Simulation summary

At the rev-vdW-DF2//r²SCAN+rVV10 level, the reaction O-H* + MoO2Cl2 → O-MoO2Cl* + HCl at a full inhibitor layer of aniline (bound by aniline + OH* → C6H6N* + H2O; 2.7 per nm²), less one molecule per cell, on amorphous MoO3 with 4.1 OH per nm² (a model of molybdenum's native oxide) (1.46 nm² cell) (remark: not checked against measurements; one patch of a glass that a learned potential made) shows a ΔEr for non-interacting reactants going to non-interacting products of -0.15 eV.
At the DFT-r2SCAN level, an In atom (bonded to 5 O; 3.69 Å from the defect) at interstitial H (charge +1; as a hydroxyl; nearest metals In at 2.6 Å, In at 2.6 Å, Zn at 2.8 Å, Ga at 3.0 Å and Ga at 3.0 Å) in low-density amorphous InGaZnO4 (5.53 g/cm³) (remark: such values missed their lab check, which had only other elements; a learned potential made the glass; the sign means little, as η is near 1) shows a C_Q (e²qQ/h) of ¹¹⁵In of -255 MHz and an electric field gradient asymmetry parameter of 0.92.
According to PBE0-D3(BJ)//ωB97X-D3(BJ), the reactant complex (RC) for HfI4 + HOSiH2OSiH2OH → Hf(OSiH2OSiH2OH)I3 + HI in the gas phase (singlet; second reactant: a molecular model of a pair of neighbouring silanols; surface modeled: silica) (remark: not checked against measurements) has a H_rel (298 K, separated reactants as zero) of -109.3 kJ mol⁻¹.
At the PBE0-D3(BJ)//ωB97X-D3(BJ) level, the gas-phase electron-impact dissociative ionization e + SiHBr2 → SiHBr⁺ + Br + 2e (remark: not checked against measurements) shows a 0 K thermochemical limit for the reaction of 11.71 eV.
At the r²SCAN+rVV10 level, the band of the bend of SiH bonded to three Si (2 modes per cell) at the reacting site before the step Si-H* + Hf(NEtMe)4 → Si-NEtMe* + HfH(NEtMe)3 on Si(100)-(2×1):H with one H bonded to each Si of every dimer (in-plane cell area of 1.2 nm²) shows an intensity-weighted ⟨ν̃_harm⟩ of 619 cm-1 and a harmonic frequency of the deuterated isotopologue (D replacing H) of 458 cm-1.
At the harmonic transition-state theory on optB88-vdW//rev-vdW-DF2 level, CHCO* → CHC* + O* on Mo(321) (remark: the same calculation in rev-vdW-DF2 missed its lab check on barriers) shows a log10 of the forward rate coefficient in s⁻¹ at 200 °C of 9.8, a log10 of the forward rate coefficient in s⁻¹ at 300 °C of 10.4, a log10 of the forward rate coefficient in s⁻¹ at 400 °C of 10.9 and a log10 kb (s⁻¹ per site, unit coverages) at 300 °C of -4.6.
According to DFT-HSE06, Ca-substituted m-phase Hf0.25Zr0.75O2 (P21/c) with a Ca cation fraction of 3.12% and a compensating O-vacancy fraction of 1.56% (cell and ions relaxed to zero stress, single Zr24Hf7CaO63 SQS cell) (remark: not checked against measurements) has an ε∞ (mean) of 4.39.
According to RPBE, the Ru vacancy on the Al-terminated (100) surface of CsCl-type RuAl (ideal surface with the energetically preferred termination) (remark: not checked against measurements; uses lower magnetic states in which it wasn't relaxed) has a 300 °C effective formation energy referred to the bulk crystal at stoichiometry of 1.36 eV.
According to DFT-HSE06, a vacancy on an O site in a stack of amorphous HfO2 with Ti3AlC(001) electrodes on both sides (distance to the outermost electrode plane 3.8 Å, interface 1, in am-HfO2, coordination 4 Hf, sheet density 7.2×10¹³ cm⁻²) (remark: one site in one model; includes a false magnetism of the electrode) has a Bader electrons gained by the electrode from the defect of 0.00 and a shortest distance across the vacancy, Hf-Hf of 3.18 Å.
At the transition-state theory on optB88-vdW//r²SCAN+rVV10 level, HfCl4 adsorbed on a full inhibitor layer of 1,3-dimethylimidazol-2-ylidene (bound by IMe → C5H7N2* + ½ H2; 3.4 per nm²), less one molecule per cell, on clean W(110) (1.48 nm² periodic slab, gas held at 10 Pa) (remark: not checked against measurements; a better pose may have been missed; with estimated vibrations) shows a log10 of the equilibrium fractional coverage of the molecular (non-dissociated) precursor state at 250 °C, ignoring its reactions of -6.0.
According to rev-vdW-DF2//r²SCAN+rVV10, GeH2 adsorbed on α-cristobalite SiO2(101) with 4.9 single silanols per nm² (coverage 0.61 per nm², reacted: GeOH3 (with OH from the surface, on Si)) (remark: the same calculation in r2SCAN+rVV10 missed its lab check; other products may be lower) has an energy of reactive adsorption from the gas phase, negative for exothermic adsorption of -0.81 eV.
At the r²SCAN ΔSCF on r²SCAN+rVV10 geometries level, a C atom (bonded to 3 H and C) of intact adsorbed acetic acid on aminated (001)-oriented monoclinic HfO2 with surface densities of 3.8 nm⁻² for bridging NH2 and 3.8 nm⁻² for bridging OH (adsorbed at an areal density of 0.95/nm²) (remark: not checked against measurements; the surface is metastable, as it has a lower form; at best metastable, as a reacted form is lower; a bond of the surface opens) shows a C 1s core-level shift with respect to C bound to 3 H and another C in gaseous AcOH of -1.86 eV, an initial-state C 1s binding energy shift with respect to C bound to 3 H and another C in gaseous AcOH of -0.46 eV and a C 1s BE shift due to final-state effects (ref. C bound to 3 H and C in AcOH vapour) of -1.40 eV.
At the r²SCAN-D4//ωB97X-D3(BJ) level, the gas-phase dissociative electron attachment e⁻ + Rh(C5Me5) → Rh⁻ + C5Me5 (remark: not checked against measurements; an atom's spin-orbit lowering may be too small) shows a 0 K thermochemical limit for the reaction of 1.89 eV.
According to optB88-vdW//r²SCAN+rVV10, tricarbonyl(2,3-dimethylbutadiene)ruthenium adsorbed on a full inhibitor layer of acetic acid (bound by AcOH → C2H3O2* + ½ H2; 5.6 per nm²) on clean (100) surface of TiN (A = 1.78 nm² per cell) (remark: not checked against measurements; its electronic state is in doubt) has a molecular ΔE_ads (negative for binding) of -0.55 eV.
At the DFT-PBEsol level, cubic Cu1 Pt7 (space group Fm-3m) (remark: not checked against measurements) shows a spin-summed Fermi surface area of 62.9 Å⁻², an average carrier speed at the Fermi level of 5.43 ×10⁵ m/s and a N(EF) of 1.25 states/(eV atom).
At the RPBE//rev-vdW-DF2 level, the reaction Ir(acac)(CO)2(g) + 5/2 H2(g) → Ir(s) + 4 CO(g) + 3 CH4(g) (acac: acetylacetonate) (remark: this method missed its lab check, putting depositions too far uphill) shows a ZPE-uncorrected reaction energy (electronic energies only) of 0.50 eV, a ΔG_rxn (200 °C, each gas at 1 bar) of -2.16 eV, a ΔG_rxn (300 °C, each gas at 1 bar) of -2.71 eV and a ΔG_rxn (400 °C, each gas at 1 bar) of -3.25 eV.